Computed values

Compound  Symmetry  Case  Functional  E_opt (lowest bright exciton, band gap from HSE06) [eV]
potassium orthovanadate (K3VO4)  P-1, No. 2  gap: HSE06  the Bethe-Salpeter equation (on r2SCAN's bands, from HSE06's gap)  2.98
PbGeF6  R-3  gap: HSE06  the Bethe-Salpeter equation (on r2SCAN's bands, from HSE06's gap)  6.25
cubic cesium perchlorate  -  gap: HSE06  the Bethe-Salpeter equation (on r2SCAN's bands, from HSE06's gap)  6.10
LiBaSF  P4/nmm, No. 129  gap: HSE06  the Bethe-Salpeter equation (on r2SCAN's bands, from HSE06's gap)  4.21
Li2BeF4  Fd-3m  gap: HSE06  the Bethe-Salpeter equation (on r2SCAN's bands, from HSE06's gap)  9.50
K3BP2  P4_2/mnm, No. 136  gap: HSE06  the Bethe-Salpeter equation (on r2SCAN's bands, from HSE06's gap)  2.25
cesium selenide (Cs2Se)  Pbca, No. 61  gap: HSE06  the Bethe-Salpeter equation (on r2SCAN's bands, from HSE06's gap)  2.38
BiAlBr4  P3_1, No. 144  gap: HSE06  the Bethe-Salpeter equation (on r2SCAN's bands, from HSE06's gap)  1.77